First-principles data

Compound; Case; Functional; Remark; Result
non-crystalline SiO2 with 4.1 surface OH groups per square nanometer; "TiBr4 adsorbed on a full inhibitor layer of (dimethylamino)trimethylsilane (bound by SiMe3(NMe2) + H* → SiC3H9* + C2H7N; 2.8 per nm²), surface cell area 1.45 nm²"; transition-state theory on optB88-vdW//r2SCAN+rVV10; "not checked against measurements; one patch of a glass that a learned potential made; the slab has a lower form; with estimated vibrations"; "log10 of the molecular desorption rate constant in s⁻¹ at 250 °C 11.8; log10 of the molecular desorption rate constant in s⁻¹ at 400 °C 13.0"
bare Cu(111) surface; "(1-ethyl-1,4-cyclohexadiene)(ethylbenzene)ruthenium adsorbed on a full inhibitor layer of butanethiol (bound by BuSH → C4H9S* + ½ H2; 6.1 per nm²), surface cell area 1.48 nm²"; transition-state theory on optB88-vdW//r2SCAN+rVV10; "not checked against measurements; with estimated vibrations"; "log10 of the molecular desorption rate constant in s⁻¹ at 150 °C 10.2; log10 of the molecular desorption rate constant in s⁻¹ at 250 °C 12.0; log10 of the molecular desorption rate constant in s⁻¹ at 350 °C 13.1"
bare Ru(0001) surface; "HfCl4 adsorbed on a full inhibitor layer of 1-octanethiol (bound by OctSH → C8H17S* + ½ H2; 5.7 per nm²), surface cell area 1.57 nm²"; transition-state theory on optB88-vdW//r2SCAN+rVV10; "not checked against measurements; with estimated vibrations"; log10 of the molecular desorption rate constant in s⁻¹ at 150 °C 12.9
bare W(110) surface; "dicarbonyl(methylcyclopentadienyl)(nitrosyl)molybdenum adsorbed on a full inhibitor layer of butanethiol (bound by BuSH → C4H9S* + ½ H2; 6.1 per nm²), less one molecule per cell,, surface cell area 1.48 nm²"; transition-state theory on rev-vdW-DF2//r2SCAN+rVV10; "not checked against measurements; it binds more strongly between the inhibitors; the reference layer relaxed to a lower form; with estimated vibrations"; log10 of the molecular desorption rate constant in s⁻¹ at 150 °C 12.6
clean (100)-oriented TiN surface; "tricarbonyl(trimethylenemethane)ruthenium adsorbed on a full inhibitor layer of isopropanol (bound by iPrOH → C3H7O* + ½ H2; 5.0 per nm²), surface cell area 1.78 nm²"; transition-state theory on optB88-vdW//r2SCAN+rVV10; "not checked against measurements; with estimated vibrations"; log10 of the molecular desorption rate constant in s⁻¹ at 150 °C 12.1
AlN(0001), with NH2 on three in four of the top Al atoms and NH3 on the rest, carrying the product of Ru(chd)(CO)3 → Ru(chd)(CO)2* + CO; H2 adsorbed, 1.00 nm² cell; transition-state theory on rev-vdW-DF2//r2SCAN+rVV10; "not checked against measurements; the polar slab has an unscreened field"; log10 of the molecular desorption rate constant in s⁻¹ at 150 °C 12.8
bare Mo(110) surface; "tricarbonyl(trimethylenemethane)ruthenium adsorbed on a full inhibitor layer of acetylacetone (enol) (bound by Hacac → C5H7O2* + ½ H2; 3.3 per nm²), less one molecule per cell,, surface cell area 1.54 nm²"; transition-state theory on optB88-vdW//r2SCAN+rVV10; "not checked against measurements; it binds more strongly between the inhibitors; rates may be too high at low temperature; with estimated vibrations"; "log10 of the molecular desorption rate constant in s⁻¹ at 150 °C 10.0; log10 of the molecular desorption rate constant in s⁻¹ at 250 °C 11.9"
amorphous Si3N4 with 4.3 NH2 and 4.3 NH per nm²; "tetrakis(dimethylamido)hafnium adsorbed on a full inhibitor layer of (3-aminopropyl)triethoxysilane (bound by APTES → SiC9H22NO3* + H*; 1.7 per nm²), 1.16 nm² cell"; transition-state theory on ωB97M-V//r2SCAN+rVV10; "not checked against measurements; one patch of a glass that a learned potential made; the reference layer relaxed to a lower form; the slab has a lower form; with estimated vibrations"; log10 of the molecular desorption rate constant in s⁻¹ at 150 °C 12.5
non-crystalline HfO2 with 6.7 OH nm⁻², on which O-H* + MoOF4 → O-MoOF3* + HF has taken place; H2 adsorbed, surface cell area 1.19 nm²; transition-state theory on ωB97M-V//r2SCAN+rVV10; "not checked against measurements; one patch of a glass that a learned potential made; the precursor's own reaction is doubtful"; "log10 of the molecular desorption rate constant in s⁻¹ at 250 °C 13.0; log10 of the molecular desorption rate constant in s⁻¹ at 350 °C 13.0; log10 of the molecular desorption rate constant in s⁻¹ at 450 °C 13.0"
silicon (100) surface, 2×1 dimer reconstruction, with one chlorine atom on each dimer atom; MoCl5 adsorbed, surface cell area 1.18 nm²; transition-state theory on optB88-vdW//r2SCAN+rVV10; not checked against measurements; "log10 of the molecular desorption rate constant in s⁻¹ at 150 °C 11.7; log10 of the molecular desorption rate constant in s⁻¹ at 250 °C 12.6"
Si0.5Ge0.5(100) with OH on each dimer's Si and H on its Ge, on alternate sides of the row; "tetrakis(dimethylamido)hafnium adsorbed on a full inhibitor layer of (dimethylamino)trimethylsilane (bound by SiMe3(NMe2) + H* → SiC3H9* + C2H7N; 3.3 per nm²), less one molecule per cell,, surface cell area 1.22 nm²"; transition-state theory on rev-vdW-DF2//r2SCAN+rVV10; "not checked against measurements; one random arrangement of the alloy; with estimated vibrations"; log10 of the molecular desorption rate constant in s⁻¹ at 150 °C 12.8
amorphous MoO3 with 4.1 OH per nm² (a model of molybdenum's native oxide), carrying the product of O-H* + Ru(dmpd)2 → O-Ru(dmpd)* + Hdmpd; H2 adsorbed, surface cell area 1.46 nm²; transition-state theory on r2SCAN+rVV10; "not checked against measurements; one patch of a glass that a learned potential made; the precursor's own reaction is doubtful"; log10 of the molecular desorption rate constant in s⁻¹ at 450 °C 13.2